MS-PBEl run on VMoIrAu (Pmmm) finished: density of states within about 0.2 eV of the Fermi energy = 0.625 states/eV per atom, Fermi-surface average of v_F = 4.188 10⁵ m/s